First-principles data

HSE06 gives β-HgS (F-43m) (-0.75% biaxial strain in the (001) plane) (remark: doubtful: the k-mesh, or the interpolation on it, may be too coarse) an energy difference ΔE with respect to the unstrained lattice of 0.968 meV atom⁻¹ and a mean in-plane stress σ∥ (positive = tensile) of -0.454 GPa.